First-principles data

Al1 Cu1 (P4/mmm) was studied in DFT (r2SCAN) (remark: doubtful: it includes the strain energy of another functional's geometry), where its ΔH_mix from the Fm-3m end members Cu and Al equals -172.0 meV per atom.
Within EAM (force field), L12 AlCu3 is found to have a ΔH_mix from the Fm-3m end members Cu and Al of -236.5 meV per atom.